Computed values

We ran LDA (VWN) on Fe2W (P63/mmc) and found that its density of states within about 0.4 eV of the Fermi energy is 1.251 states/eV per atom, its degree of spin polarisation around E_F is 5.33 % and its max. atomic spin moment m_s is 0.840 μB. We ran LDA on a tetragonal ZrPd3(1 0 0) slab (I4/mmm) (t_film = 7.9 Å) and found that its density of states within about 0.2 eV of the Fermi energy is 0.478 states/eV per atom.